Computed values

| compound | system | method | mean Fe-O bond length [Å] | shortest intermolecular H-H contact [Å] | shortest intermolecular C-H contact [Å] | shortest intermolecular C-C contact [Å] | shortest intermolecular Fe-C contact [Å] |
|---|---|---|---|---|---|---|---|
| solid Fe(thd)3 | molecular crystal, space group C2/c, 4 formula units per primitive cell, hypothetical packing copied from the Sc analogue, an ordered model of a disordered crystal | rev-vdW-DF2 | 2.014 | 2.11 | 2.78 | 3.39 | 4.20 |